Computed values

HSE06 hybrid DFT predicts that ordered Cs0.5Rb0.5Mg2Hg2As3 [Fmmm] has a volume of 27 Å³/atom.